Simulation summary

monoclinic hafnium(IV) oxide [P2_1/c], In_{Hf}–Sc_{Hf} center / DFT-HSE06 (remark: shallow levels aren't counted) / lowest stable charge -2 e